{"formula": "diamond cubic Si", "case": "Rh_Si center, charge 0, spin 1/2, about C3v symmetry, nucleus: Si with 4 Si at 2.35 to 2.36 Å, 6.06 Å from the atom with the most spin, mean of 3 alike", "xc": "HSE", "remark": "sensitive to the k-mesh; the isotropic part lacks core polarization", "A_iso(²⁹Si) [MHz]": -34.1, "²⁹Si anisotropic hyperfine parameter b (with A∥ = a + 2b) [MHz]": -5.01}
{"formula": "zinc-blende Si0.5Ge0.5", "case": "V_Si–P_Ge center, an ordered alloy, charge 0, spin 1/2, about Cs symmetry, nucleus: Si with 4 Ge at 2.39 to 2.43 Å, 5.91 Å from the atom with the most spin, mean of 2 alike", "xc": "DD-PBE0 on HSE06 geometries", "remark": "the isotropic part lacks core polarization", "A_iso(²⁹Si) [MHz]": -17.5, "²⁹Si anisotropic hyperfine parameter b (with A∥ = a + 2b) [MHz]": -4.16}
{"formula": "α-quartz SiO2", "case": "O_i–C_Si center, charge -1, spin 1/2, about C1 symmetry, nucleus: Si with 4 O at 1.58 to 1.63 Å, 3.59 Å from the atom with the most spin", "xc": "HSE", "remark": "this charge is never the stable one; the isotropic part lacks core polarization", "A_iso(²⁹Si) [MHz]": 1.17, "²⁹Si anisotropic hyperfine parameter b (with A∥ = a + 2b) [MHz]": 0.31}
{"formula": "β-Si3N4", "case": "V_N–Ge_Si center, charge 0, spin 1/2, on the N site with 3 Si at a mean 1.73 Å, about Cs symmetry, nucleus: Si with 3 N at 1.71 to 1.73 Å, 3.25 Å from the atom with the most spin", "xc": "HSE", "remark": "the isotropic part lacks core polarization", "A_iso(²⁹Si) [MHz]": -380, "²⁹Si anisotropic hyperfine parameter b (with A∥ = a + 2b) [MHz]": -28.4}
{"formula": "4H-SiC", "case": "V_Si–F_C center, 4H polytype, charge +2, spin 3/2, on the hexagonal site of Si and the quasi-cubic site of C, about Cs symmetry, nucleus: Si with 4 C at 1.84 to 1.89 Å, 1.84 Å from the atom with the most spin, mean of 4 alike", "xc": "DD-PBE0 on HSE06 geometries", "remark": "a state with opposed spins is lower; not HSE06's ground state; the isotropic part lacks core polarization", "A_iso(²⁹Si) [MHz]": 10.1, "²⁹Si anisotropic hyperfine parameter b (with A∥ = a + 2b) [MHz]": 0.20}
{"formula": "sinoite (Si2N2O)", "case": "V_O center, charge +1, spin 1/2, about Cs symmetry, nucleus: Si with 3 N at 1.69 to 1.70 Å, with the most spin, mean of 2 alike", "xc": "PBEsol on HSE06 geometries", "remark": "this charge is never the stable one; the isotropic part lacks core polarization", "A_iso(²⁹Si) [MHz]": -179, "²⁹Si anisotropic hyperfine parameter b (with A∥ = a + 2b) [MHz]": -20.1}
{"formula": "hafnon (HfSiO4)", "case": "V_Hf center, charge +2, spin 1, about C2 symmetry, nucleus: Si with 4 O at 1.60 to 1.70 Å, 1.7 Å from the atom with the most spin, mean of 2 alike", "xc": "r2SCAN on HSE06 geometries", "remark": "the state is in doubt; the isotropic part lacks core polarization", "A_iso(²⁹Si) [MHz]": 16.5, "²⁹Si anisotropic hyperfine parameter b (with A∥ = a + 2b) [MHz]": -0.48}